COOH adsorbed on Ru(10-15) precovered with 1.2 dmpd per nm², 1.69 nm² cell, dmpd: 2,4-dimethylpentadienyl
functional: rev-vdW-DF2
remark: this method missed its lab check on clean surfaces; the clean surface's cell may differ in width
ΔE_ads relative to the clean surface (positive = weaker adsorption): 0.05 eV